Calculations on a near-interface O vacancy complexed with 2 H atoms at o-Hf0.5Zr0.5O2(100)/a-SiO2 (5.7 Å into the a-SiO2 from interface 1) with HSE (remark: one site in one model; one charge is only metastable; includes a wider rearrangement of the stack; this method missed its lab check) yield a transition level above valence band of orthorhombic Hf0.5Zr0.5O2 (+2/+1) of 5.77 eV.
With r²SCAN+rVV10, we obtain for Cd-doped layered hexagonal ZnO (8.33% of cation sites, layers held flat) (film constrained in plane to the (0001) net of the wurtzite phase, equibiaxial strain -1%, alloy modeled by one Zn44Cd4O48 SQS) (remark: the same calculation in HSE06 missed its lab check) a calculated band gap (counting any defect levels) of 1.44 eV.
Calculations on the N_O defect in a-In-Zn-O (In/Zn = 5/1) (on a threefold O site with In neighbors at 2.05, 2.09 and 2.09 Å in the pristine host, Fermi energy at the conduction band edge, with respect to ½N2 and ½O2) with r²SCAN (remark: a learned potential made the glass; not checked against measurements, and a related check on crystals missed; one site in one model; may include the glass's own relaxation; in a larger cell the conduction band may take its electrons; includes a lasting rearrangement of the glass) yield a formation energy (charge +1) of 4.29 eV.
With HSE, we obtain for hydrogen interstitial near the interface between monoclinic ZrO2(001) and amorphous SiO2 (site in a-SiO2 at 6.8 Å from interface no. 2, bound to 1 O in the +1 state and to 1 Si in the -1 state) (remark: one site in one model; shallow levels aren't counted; its depth differs with its charge) a stable charge with the Fermi level at the VBM of monoclinic ZrO2 of 1 e and a stable charge with the Fermi level at the CBM of monoclinic ZrO2 of -1 e.
With r²SCAN+rVV10, we obtain for a Sc atom (bonded to 11 C, and to O of the surface) of intact adsorbed Sc(MeCp)3 on (101) surface of α-cristobalite SiO2 with a single-silanol density of 4.9 nm⁻² (θ = 0.61 nm⁻²) (remark: partly dissociated, with a bond stretched by over 18%) a shortest bond length Sc-C of 2.44 Å, a longest bond length Sc-C of 2.55 Å, a bond length Sc-O (to the surface) of 2.34 Å and a height above the adsorbate-free surface's top heavy atom of 2.2 Å.
With r²SCAN on HSE06 geometries, we obtain for manganese on the aluminum site in α-Al2O3 (charge -1, spin 5/2, about C3 symmetry, nucleus: O with 3 Al at 1.80 to 1.92 Å and 1 Mn at 1.99 Å, 1.99 Å from the atom with the most spin, mean of 3 alike) a quadrupole coupling eQVzz/h of ¹⁷O of 2.03 MHz and a net spin on the atom (in its Voronoi cell) of 0.080 electrons.
Calculations on an In atom (bonded to 6 O; 3.71 Å from the defect) at interstitial H (charge -1; as H on metal; nearest metals Zn at 1.7 Å, In at 1.9 Å, Zn at 2.9 Å, Zn at 3.3 Å and Zn at 3.4 Å) in non-crystalline In-Zn oxide of metal composition In:Zn = 1:1 with HSE06 on r²SCAN geometries (remark: such values missed their lab check, which had only other elements; a learned potential made the glass; usually not the lowest form at this charge; includes a lasting rearrangement of the glass) yield a quadrupole coupling C_Q of ¹¹⁵In of 78 MHz.
With ωB97M-V/SMD//B3LYP-D4 with 12 explicit outer waters and a learned potential's vibrations, we obtain for the aqueous conversion of [Ni(C10H13N2O8)]⁻ (octahedral, triplet, ligand bound by 2 amine N and 4 carboxyl O, protonated at carboxyl O) to [Ni(C10H13N2O8)(H2O)]⁻ (octahedral, triplet, ligand bound by 2 amine N and 3 carboxyl O, protonated at carboxyl O) (balanced by liquid water; ligand, in any protonation state: ethylenediaminetetraacetate) (remark: not checked against measurements; unsure by about 10 kJ/mol) a standard Gibbs energy change at 25 °C of 17.0 kJ/mol.
Calculations on a Ga atom (bonded to 4 O; to 5 O without the defect; 2.29 Å from the defect) at an O vacancy holding one H (charge -1; as H on metal; the missing O was bonded to 2 Ga and 2 Zn; nearest metals Ga at 1.7 Å, Zn at 2.1 Å, Ga at 2.3 Å, Zn at 2.4 Å and Zn at 2.8 Å) in non-crystalline Ga-Zn oxide of metal composition Ga:Zn = 1:1 with r²SCAN (remark: not checked against measurements; a learned potential made the glass; it may ionize in a larger cell; metals trap two of the electrons; without the cell's charged background, about 0.2 eV higher per unit of positive charge; with the core hole its sign may differ) yield an initial-state Ga 1s binding-energy shift (relative to its element's mean in the defect-free film) of -0.29 eV and an initial-state Ga 1s binding-energy shift (relative to the same atom without the defect) of 0.05 eV.
Calculations on a Zn atom (bonded to 4 O; 2.71 Å from the defect) at interstitial H (charge -1; as a hydroxyl; nearest metals Zn at 2.4 Å, Zn at 2.4 Å, Zn at 2.7 Å, Zn at 2.9 Å and Ga at 3.3 Å) in non-crystalline Ga-Zn oxide of metal composition Ga:Zn = 1:2 with r²SCAN (remark: such values missed their lab check; a learned potential made the glass; metals trap two of the electrons, and in HSE06 such forms are almost never as stable as charge +1; includes a lasting rearrangement of the glass) yield a quadrupole coupling C_Q of ⁶⁷Zn of 27.5 MHz and a field-gradient asymmetry η of 0.70.
Calculations on yttrium on the indium site in wurtzite InN (neutral defects at 1e20 cm⁻³) with PBEsol (partly with r²SCAN force constants) + T-matrix and Boltzmann transport (remark: the same calculation in r2SCAN missed its lab check; the host's gap nearly or wholly closes in this functional) yield a lattice thermal conductivity at 300 K (perpendicular to c) of 83.0 W/(m K) and a lattice thermal conductivity at 300 K (along c) of 84.9 W/(m K).
Calculations on a pair made of phosphorus on the nitrogen site and lithium on the gallium site in wurtzite GaN (-1 charge state, S = 1/2, near-C3v symmetry) with PBEsol on HSE06 geometries yield a net spin on all the Ga atoms of 0.08 electrons, a net spin on all the Li atoms of 0.04 electrons, a net spin on all the N atoms of 0.46 electrons and a net spin on all the P atoms of 0.42 electrons.
Calculations on a sulfur-vacancy complex in alpha-Ge (at the measured lattice, charge -1, spin 1/2, about Cs symmetry, nucleus: Ge with 4 Ge at 2.45 to 2.51 Å, 4.44 Å from the atom with the most spin, mean of 2 alike) with PBEsol on HSE06 geometries (remark: probably depends on the cell's size; sensitive to the k-mesh; the isotropic part lacks core polarization) yield an isotropic ⁷³Ge hyperfine coupling a of -6.54 MHz and an axial ⁷³Ge hyperfine coupling b (A∥ = a + 2b) of -0.83 MHz.
With PBEsol ΔSCF on r²SCAN+rVV10 geometries, we obtain for a surface Ir atom (bonded to 9 Ir, and to O of the adsorbate; 1.2 Å below the adsorbate-free surface's top heavy atom; one of 3 alike) beside intact adsorbed Ti(OMe)4 on (111) surface of iridium with 25% of its fcc hollows occupied by oxygen in a 2×2 superstructure (θ = 0.98 nm⁻²) (remark: its lab check passed, but had no case like this; a bond of the surface opens) a core-level Ir 4f7/2 binding energy (from the Fermi level, calibrated to one measured line) of 60.77 eV and a core-level Ir 4f7/2 binding-energy shift (relative to the substrate's own line) of -0.04 eV.
With r²SCAN on HSE06 geometries, we obtain for a pair made of vanadium on the silicon site and fluorine on the carbon site in 4H-CSi (4H polytype, charge +1, spin 3/2, on the hexagonal site of C and the quasi-cubic site of Si, about C1 symmetry, nucleus: Si with 3 C at 1.85 to 1.87 Å, 3.16 Å from the atom with the most spin) (remark: this charge is never the stable one; a state with opposed spins is lower; the ground state is unsure) a net spin on the atom (in its Voronoi cell) of 0.432 electrons.
With r²SCAN on r²SCAN+rVV10 geometries, we obtain for a Cl atom (bonded to Si; Cl-Si 2.03 Å; one of 2 alike) of intact adsorbed Si2Cl6 on clean monoclinic HfO2(001) slab (θ = 0.95 nm⁻²) (remark: the surface is metastable, as it has a lower form; at best metastable, as a reacted form is lower) a Bader charge of Cl (ground state) of -0.72 e, a Bader charge of Cl (with the core hole, counting its charge) of 0.03 e, an adsorbate's gain of Bader electrons with the core hole (which overstates the charge transfer) of 0.20 and a range of the initial-state Cl 2p3/2 shifts over the like atoms (highest less lowest) of 0.32 eV.